DFT results

Q: What does PBE0-D3(BJ) give for the gas-phase reaction Cu(hfac)(NH3) → Cu(hfac) + NH3 (hfac: hexafluoroacetylacetonato)?
A: The Cu-N internuclear distance to the outgoing ligand in the undissociated reactant is 1.920 angstrom, the total Wiberg-Mayer bond order to the leaving ligand is 0.36, the relaxed force constant (1/compliance constant) of the scissile bond is 157 N/m, the QTAIM charge of the leaving ligand in the reactant is 0.15 e and the vertical electronic dissociation energy (unrelaxed fragments) is 172 kJ/mol.

Task: estimate the PBE0-D3(BJ) result for the gas-phase reaction Cu(acnac) → Cu + acnac (acnac: 4-methylamino-3-penten-2-onato).
Answer: Cu-N internuclear distance to the outgoing ligand in the undissociated reactant 1.849 angstrom, Cu-O internuclear distance to the outgoing ligand in the undissociated reactant 1.866 angstrom, total Wiberg-Mayer bond order to the leaving ligand 0.69, QTAIM charge of the leaving ligand in the reactant -0.63 e and vertical electronic dissociation energy (unrelaxed fragments) 386 kJ/mol

Task: estimate the PBE0-D3(BJ) result for the gas-phase reaction Cu(acac)(NMe3) → Cu(acac) + NMe3 (acac: acetylacetonato).
Answer: Cu-N internuclear distance to the outgoing ligand in the undissociated reactant 1.953 angstrom, total Wiberg-Mayer bond order to the leaving ligand 0.29, relaxed force constant (1/compliance constant) of the scissile bond 141 N/m, QTAIM charge of the leaving ligand in the reactant 0.13 e and vertical electronic dissociation energy (unrelaxed fragments) 162 kJ/mol